rhombohedral Zn$_{2}$SeTe (space group R3m) | PBEsol | lattice constant a 4.145 Å | lattice constant c 20.29 Å | density 5.568 g/cm³ | mean distance to the nearest neighbour 2.490 Å | shortest distance from Se to its first shell of neighbours 2.437 Å | longest distance from Se to its first shell of neighbours 2.502 Å
Sn2NTe (space group Pmm2) | PBE | volume 23.8 Å³/atom
CuAu-ordered InGaSb2 (space group P-4m2) | r2SCAN | lowest optical phonon at the zone centre (negative if imaginary) 37.48 cm⁻¹
CuSe, nanosheet, on the lattice of FeSe | SevenNet-l3i5 (machine-learned potential) | lowest optical phonon at the zone centre (negative if imaginary) 97.48 cm⁻¹